Computed values

CS2 (Cmce, No. 64), under an applied pressure of 0.5 GPa / r2SCAN+D4 / calculated minimum direct band gap 3.060 eV
ordered Mg0.5Zn0.5Se (Pmn2_1, No. 31) / DFT (PBEsol) / V/N 24 Å³ per atom